PBEsol on rescaled r2SCAN geometries gives a free-standing (110) slab, 0.99 nm thick, of Al$_{2}$Cu (space group I4/mcm, #140) ([1-1-1] transport at 300 K, 9-atomic-layer slab with two Al-terminated surfaces, each cleaved 1.35 Å above the underlying Al layer, top side carrying an ordered F adlayer of 4.9 × 10¹⁴ atoms/cm²) (remark: not checked against measurements) a ballistic conductance divided by width (G$_{b}$/W) of 7.87 G₀/nm, a ballistic conductance per unit cross-sectional area of 0.615 ×10¹⁵ S/m², a ballistic conductance per unit area normalised by its bulk value of 0.626, an electrical conductivity normalized to the bulk value for the same constant relaxation time of 0.416 and a ballistic conductance normalized to the clean-film value in the same crystallographic direction of 0.635. r2SCAN gives a free-standing 2.35 nm thick (0001) film of Ru (space group P63/mmc) (11 atomic layers, 300 K, current along [1-100]) (remark: not checked against measurements) a ballistic conductance divided by width (G$_{b}$/W) of 45.0 G₀/nm, a ballistic conductance per unit cross-sectional area of 1.49 ×10¹⁵ S/m², a ballistic conductance per unit area normalised by its bulk value of 1.06 and an electrical conductivity normalized to the bulk value for the same constant relaxation time of 0.925. PBEsol + non-self-consistent spin-orbit coupling on rescaled r2SCAN geometries predicts that a free-standing 0.72 nm thick (0001) film of TaN (space group P-6m2) (5 atomic layers, both faces Ta-terminated, with 6.7 Cl atoms/nm² adsorbed in an ordered layer on the top face, 300 K, current along [1-100]) (remark: not checked against measurements; a slightly lower magnetic state may exist; the adsorbed atoms are so close that they probably repel and overlap) has a G$_{ball}$/W (ΔE$_{F}$ = -0.2 eV) of 6.01 G₀/nm, a G$_{ball}$/W (ΔE$_{F}$ = -0.1 eV) of 5.29 G₀/nm, a G$_{ball}$/W (ΔE$_{F}$ = +0.1 eV) of 3.23 G₀/nm and a G$_{ball}$/W (ΔE$_{F}$ = +0.2 eV) of 2.62 G₀/nm. RPBE on rescaled r2SCAN geometries gives a free-standing (0001) slab, 4.93 nm thick, of MoP (space group P-6m2, #187) (31 atomic layers thick, Mo-terminated top and bottom, current in the [11-20] direction at 300 K) (remark: not checked against measurements) a ballistic conductance divided by width (G$_{b}$/W) of 37.5 G₀/nm, a ballistic conductance per unit cross-sectional area of 0.585 ×10¹⁵ S/m², a ballistic conductance per unit area normalised by its bulk value of 0.969 and an electrical conductivity normalized to the bulk value for the same constant relaxation time of 0.785.